Simulation summary

| Crystal | Space group | Method | Result |
|---|---|---|---|
| monoclinic CrCeP2N6 | C2/c, #15 | DFT-r2SCAN | site moments (Ce) 0.18 μB; site moments (Cr) 1.92 μB |
| monoclinic Pt3PdNi6 | P21/m, #11 | DFT-r2SCAN | site moments (Pd) 0.29 μB |
| rhombohedral NpRbSe2 | R-3m, #166 | r²SCAN+rVV10 | site moments (Np) 3.76 μB; site moments (Se) -0.04 μB |
| Na3Cr2PuS6 | C2/m | DFT-r2SCAN | site moments (Cr) 2.89 μB; site moments (Pu) 4.66 μB |
| rhombohedral Pu3PaK3Se8 | R-3m, #166 | r²SCAN+rVV10 | site moments (Pa) 0.90 μB; site moments (Pu) 4.85 μB |
| orthorhombic CuPt5Ni6 | Immm, #71 | DFT-r2SCAN | site moments (Cu) 0.05 μB |
| triclinic Np3CoTl2O12 | P-1, #2 | r²SCAN+U | site moments (Co) 2.88 μB |
| orthorhombic In2Sc3Y3 | Pmmm, #47 | DFT-r2SCAN | site moments (In) -0.08 μB |
| hexagonal ZnEuSi | P63/mmc, #194 | DFT-r2SCAN | site moments (Eu) 6.80 μB; site moments (Si) -0.07 μB |
| trigonal MoPuPaO6 | P-31c, #163 | r²SCAN+U | site moments (Pa) 0.08 μB; site moments (Pu) 3.77 μB; site moments (Mo) 1.65 μB |
| monoclinic PuTl3Cl6 | P21/c, #14 | r²SCAN+U | site moments (Pu) 4.72 μB |
| cubic NpP2O7 | - | DFT-r2SCAN | site moments (Np) 2.60 μB |